First-principles data

Task: estimate the PBEsol result for Si: the Si(001) surface with 1 B, 1 Cl and 2 Si added, structure 846e45.
Answer: total energy change from the initial state -0.84 eV

Q: What does PBEsol give for HfO2: polar orthorhombic HfO2 with 1 N and 3 H added, and 1 O removed, in charge state −1, structure 84dd18?
A: The total energy change from the initial state is -0.15 eV.